{"compound": "Sb(BF4)F4", "space_group": "Cmcm", "system": "scheme: MBD-FI, parts: molecules", "method": "HSE06+MBD-FI (on r²SCAN+rVV10's structures)", "lattice energy in HSE06+MBD-FI [kJ/mol]": 30.5}